Q: What does vdW-DF-C09 give for Sn2Au2CuAg(110) (space group Cmme) (film thickness 10.6 Å) (remark: doubtful: it includes the strain energy of another functional's geometry)?
A: The surface energy per unit area is 1.08 J m-2.

Task: estimate the hybrid DFT (HSE06) result for Zr3YC2S2(11-20) (space group P3m1) (film thickness 8.6 Å) (remark: doubtful: it includes the strain energy of another functional's geometry).
Answer: surface energy per unit area 2.08 J m-2

Task: estimate the DFT (PBEsol) result for ordered Mg0.5Zn0.5O(001) (space group I41/amd) (film thickness 10.6 Å).
Answer: surface energy per unit area 0.86 J m-2

Task: estimate the DFT (PBEsol) result for La2I5(010) (space group P21/m) (film thickness 8.6 Å).
Answer: surface energy per unit area 0.31 J m-2

Q: What does DFT (PBEsol) give for the (10-10) surface of Y2Pd6Sb3 (space group P-62m) (13.1 Å film) (remark: doubtful: the cells may differ in a second way, such as a distortion that only some of them made, so their differences needn't come from the stated change)?
A: The surface energy per unit area is 0.92 J m-2.

Q: What does r²SCAN+rVV10 give for Mo2WTa3(110) (space group P4/mmm) (film thickness 9.0 Å)?
A: The surface energy per unit area is 3.27 J m-2.

Task: estimate the DFT (PBEsol) result for GaPt3(101) (space group I4/mcm) (film thickness 6.7 Å).
Answer: surface energy per unit area 1.78 J m-2

Task: estimate the DFT (r2SCAN) result for SnCdS2(10-10) (space group P63mc) (film thickness 14.1 Å) (remark: doubtful: the cells may differ in a second way, such as a distortion that only some of them made, so their differences needn't come from the stated change).
Answer: surface energy per unit area 0.14 J m-2

Task: estimate the r²SCAN+D3(BJ)-ATM result for V2Ti3N4(001) (space group C2/m) (film thickness 12.4 Å).
Answer: surface energy per unit area 2.97 J m-2

Task: estimate the DFT (PBEsol) result for α-lead dioxide(010) (film thickness 5.9 Å).
Answer: surface energy per unit area 0.97 J m-2

Q: What does DFT (r2SCAN) give for Ru5VTa2(100) (space group Pbam) (film thickness 10.7 Å)?
A: The surface energy per unit area is 3.12 J m-2.

Task: estimate the PET-OMAD-S (machine-learned potential) result for the (001) facet of zinc metagermanate (ZnGeO3) (space group Pnma) (film thickness 5.0 Å).
Answer: surface energy per unit area 1.14 J m-2